TiSi₂(001) (Strukturbericht C54, clean surface), surface Ti atom (bonded to 4 Si, and to O of the adsorbate; 0.2 Å above the adsorbate-free surface's top heavy atom) beside reacted O3 (split into 3 × O (on Si and Ti)), adsorbed at an areal density of 0.64/nm²
functional: r²SCAN+rVV10
remark: the thin slab distorts; the surface is metastable, as it has a lower form; other products may be lower
min. Ti-Si bond distance: 2.48 Å
maximum Ti–Si bond length: 2.69 Å
Ti(surface)-O(adsorbate) bond distance: 1.86 Å

non-crystalline In–Ga–Zn oxide with [In]:[Ga]:[Zn] = 1:2:1, Zn atom (neighbours O at 1.94, 1.97, 2.01 and 2.05 Å; nearest metal In at 2.96 Å; 4.77 Å from the defect) at an O vacancy (charge +1; the missing O was bonded to 1 In, 1 Ga and 1 Zn; nearest metals Ga at 2.0 Å, Zn at 2.0 Å, In at 2.9 Å, Ga at 3.1 Å and Ga at 3.2 Å)
functional: HSE06 on r²SCAN geometries
remark: a learned potential made the glass; this form is never the stable one in HSE06
s contribution to the local spin moment in the PAW sphere: 0.003 electrons
atomic p spin population (PAW sphere): 0.002 electrons
d-orbital spin population in the atom's PAW sphere: 0.001 electrons

clean Si(001)-2×1, strained by −3.0% in its plane, reaction P (adatom) + Si (top layer) → P (top layer) + Si (adatom) (an adatom's exchange into the top layer), 2.22 nm² cell
functional: rev-vdW-DF2//r²SCAN+rVV10
remark: not checked against measurements
net energy change on reaction, ΔE: 0.34 eV
E_rxn to the product, at the best site located: -0.14 eV

atomic Ir overlayer on Si-terminated IrSi(011), with axes b < a < c, periodic surface cell of 1.57 square nanometres
functional: rev-vdW-DF2
remark: the surface itself rearranges; lies above a mixture of thinner and denser layers in rev-vdW-DF2
φ (coverage 2.5 nm⁻²): 4.95 eV
average net Bader charge on each adsorbate at 2.5 nm^-2: -0.73 e
φ (coverage 5.1 nm⁻²): 5.13 eV
average net Bader charge on each adsorbate at 5.1 nm^-2: -0.54 e
φ (coverage 7.6 nm⁻²): 5.32 eV
average net Bader charge on each adsorbate at 7.6 nm^-2: -0.43 e

MoOI3 adsorbed on Mo(110) precovered with 14.3 Si per nm², 1.12 nm² cell
functional: r²SCAN+rVV10//rev-vdW-DF2
remark: the same calculation in rev-vdW-DF2 missed its lab check on clean surfaces; an adsorbed state may be short-lived
change in adsorption energy relative to the clean surface (positive = weaker binding): 4.02 eV

an isolated pair of neutral Sr and Nb atoms, lowest electronic state found, relative to the separate atoms
functional: scalar-relativistic ωB97M-V
remark: not checked against measurements
interaction energy ΔE_int at 2.2 Å: 1.159 eV
interaction energy ΔE_int at 2.4 Å: 0.193 eV
interaction energy ΔE_int at 2.6 Å: -0.276 eV

Cu/TiN(111) (single adatom, 1 ML NH adsorbed at next-layer N sites)
functional: r²SCAN+rVV10
remark: an idealized termination
shortest interatomic distance to N at the equilibrium adsorption site (lowest in energy): 1.94 Å
vertical distance above the outermost atom of the clean surface, at the minimum-energy site: -0.15 Å
net atomic charge from Bader analysis at the most stable site: 0.58 e
absolute Hirshfeld spin moment of the adatom at its most stable site: 0.00 Bohr magnetons

clean Ru(0001), reaction Hf(MeCp)2Me(OMe) → C14H19HfO* + H* (by C-H scission; Hf(MeCp)2Me(OMe) = methoxo(methyl)bis(methylcyclopentadienyl)hafnium) at a full inhibitor layer of pyridine (bound by pyridine → pyridine*; 2.5 per nm²), less one molecule per cell,, 1.57 nm² periodic slab model
functional: r²SCAN+rVV10
remark: not checked against measurements
reaction energy before product desorption, relative to the separated reactants: -2.15 eV

Ga(AsH₃) + Cl⁻ channel of DEA to gaseous GaCl(AsH₃)
functional: r²SCAN-D4//ωB97X-D3(BJ)
remark: not checked against measurements
thermochemical onset at 0 K: 1.08 eV

an isolated pair of neutral Se and La atoms, lowest electronic state found, relative to the separate atoms
functional: scalar-relativistic PBE0
remark: not checked against measurements
interaction energy ΔE_int at 2.2 Å: -4.336 eV

α-cristobalite SiO2(101) with 4.9 single silanols per nm², adsorbed product of the step O-Zr(NEtMe)3* + H2O → O-Zr(NEtMe)2(OH)* + HNEtMe (earlier: Zr(NEtMe)4 binds at O-H and loses NEtMe as HNEtMe), coverage 0.61 per nm²
functional: r²SCAN on r²SCAN+rVV10 geometries
remark: the product may have lower forms
adsorption-induced vacuum level shift ΔE_vac (relative to the surface without adsorbate): -0.34 eV

the gas-phase dissociative ionization e⁻ + GaBr2I → GaBr2⁺ + I + 2 e⁻
functional: PBE0-D3(BJ)//ωB97X-D3(BJ)
remark: not checked against measurements
thermochemical onset at 0 K: 10.69 eV

otherwise H-covered Ge(110), band of the bend of GeH bonded to three Ge (mixed with the wag of AsH2 bonded to Ge; 5 modes per cell) at the reacting site after the step AsH3(g) → AsH2* + H* (at two bonded surface atoms (bare Ge and bare Ge)), 1.4 nm² cell
functional: DFT (PBEsol)
remark: the product may have lower forms
harmonic band position averaged over modes with intensities as weights: 545 cm⁻¹

the aqueous cleavage of the Zr-N bond of Zr(OH)3-NH2 (a cluster model of the oxidised surface of a nitride of Zr) by HCl, 3 further explicit waters, etchant at 1 mol/L, its parts already together, a path on which the metal first binds the new group
functional: PBE0-D3(BJ)/SMD//B3LYP-D4
remark: this method missed its lab check; the metal has fewer neighbors than in many solids, so may react far more easily than its film; the metal may hold too few waters; ωB97M-V's barriers on metals are below measured ones
effective activation Gibbs energy at 25 °C (maximum rise above the lowest preceding minimum, reactants included): 51.8 kJ mol⁻¹
log10 of the reaction rate per bond in 1/s from the Eyring equation at 25 °C with the preassociated etchant complex at 1 M: 3.7

polar Pca2₁ Hf₀.₅Zr₀.₅O₂ containing Be on 3.12% of cation sites together with compensating O-site vacancies on 1.56% of O sites, (001)-oriented film, ε = 0% (biaxial), one Zr₁₆Hf₁₅BeO₆₃ special quasirandom structure, monodomain, x1 along the long cell axis, x3 along P referenced to fluorite
functional: DFT-LDA
remark: not checked against measurements
elastic constant C11: 385 GPa
elastic constant C22: 385 GPa
elastic constant C33: 371 GPa
elastic constant C23: 128 GPa
elastic constant C13: 122 GPa
elastic constant C12: 156 GPa

B_Si in Ti₅Si₃(0001) (top surface layer, Si/Ti-terminated)
functional: RPBE on rescaled rev-vdW-DF2 geometries
remark: the same calculation in rev-vdW-DF2 missed its lab check on pure metals
substitutional impurity formation energy (μ_B set by gaseous BH₃ minus 3/2 H₂, μ_Si by bulk solid Si): 0.41 eV
E_seg (vs. equivalent site 5.1 Å deep, negative when this site is preferred): 0.01 eV